Simulation summary

When AgB2CuS2Se2 (space group C2) (+1.6% (010) biaxial strain, out-of-plane dimension fixed) is calculated with GGA-PBEsol, the calculated VBM–CBM gap is 1.57 eV. We ran HSE06 hybrid DFT on Al5AsPSb3 (space group Imm2) (pressure: 2 GPa) and found that its calculated VBM–CBM gap is 1.51 eV. We ran vdW-DF-C09 on LaNaOSe (space group P4/nmm) (constrained to the LaAgOSe lattice) and found that its calculated VBM–CBM gap is 2.96 eV. When Cd2HgS6Zn3 (space group P3m1) (biaxially strained by -2% in the (10-10) plane) is calculated with HSE06 hybrid DFT, the calculated VBM–CBM gap is 1.91 eV. We ran HSE06 hybrid DFT on scheelite SrWO4 (space group I41/a) and found that its calculated VBM–CBM gap is 6.01 eV. We ran TM on dipalladium silicide (space group I4/mmm) and found that its calculated VBM–CBM gap is 0.00 eV. In the lab, Pd2Si (P-62m) shows a band gap of 0 eV (a metal, no gap). We ran HSE12s on SbSnTi2Zr2 (space group I4mm) (constrained to the Zr2Ti2BiSb lattice) and found that its calculated VBM–CBM gap is 0.00 eV. We ran GGA-PBEsol on BIn2NP2 (space group Cm) (under uniaxial strain of -2.25% in the [001] direction, other dimensions fixed) and found that its calculated VBM–CBM gap is 0.00 eV. We ran HSE06 hybrid DFT on zinc-blende ZnS (space group F-43m) (+2% biaxial strain in the (110) plane, other dimensions held) and found that its calculated VBM–CBM gap is 3.13 eV. In experiments on unstrained ZnS (zincblende, F-43m), the band gap is 3.8 eV (direct). We ran mTASK on LaLi2Te4Y (space group P2/m) and found that its calculated VBM–CBM gap is 2.29 eV. When BiInO6SbSc (space group R3) (pressure: 4 GPa) is calculated with HSE06 hybrid DFT, the calculated VBM–CBM gap is 3.91 eV. We ran GGA-PBEsol on L12 FePt3 (space group Pm-3m) (+3% uniaxial strain along [110]) (remark: not the ground state) and found that its calculated VBM–CBM gap is 0.00 eV. When STe5Ti3 (space group P3m1) (constrained to the Hf3STe5 lattice) is calculated with HSE06 hybrid DFT, the calculated VBM–CBM gap is 0.00 eV. When Ba2CdH6 (space group P-3m1) is calculated with WC+SOC, the calculated VBM–CBM gap is 1.19 eV. We ran HISS on BiPSc2 (space group P6_3/mmc) (pressure: 2 GPa) and found that its calculated VBM–CBM gap is 0.00 eV. We ran DFT-LDA on Bi3InO (space group Pm-3m) and found that its calculated VBM–CBM gap is 0.00 eV. We ran r2SCAN meta-GGA on ordered Sb2S0.5Se2.5 (space group C2/m) and found that its calculated VBM–CBM gap is 0.00 eV. When Sr3Ga2As4 (space group C2/m) is calculated with HSE06 hybrid DFT (remark: doubtful), the calculated VBM–CBM gap is 0.36 eV. We ran r2SCAN-L on LaNi2As2 (space group I4/mmm) (+0.75% biaxial strain in the (001) plane) and found that its calculated VBM–CBM gap is 0.00 eV. When KLuSe2 (space group P-3m1) is calculated with DD-r2SCANH, the calculated VBM–CBM gap is 3.63 eV. When In4N3Sb (space group P-43m) is calculated with HISS, the calculated VBM–CBM gap is 0.00 eV. When rhombohedral C3S (-3.6% (10-10) biaxial strain, out-of-plane dimension fixed) is calculated with DD-RSH-CAM, the calculated VBM–CBM gap is 6.77 eV. We ran r2SCAN0 on 2H-molybdenum(IV) telluride (space group P6_3/mmc) (-1.5% [1-100] uniaxial strain) and found that its calculated VBM–CBM gap is 1.92 eV. Measurements on unstrained MoTe2 (2H, P63/mmc) find a band gap of 1.0 eV (bulk, indirect). We ran HISS on Ge2NiPd2Ru (space group P-4m2) (under uniaxial strain of +1.5% in the [001] direction, other dimensions fixed) and found that its calculated VBM–CBM gap is 0.00 eV.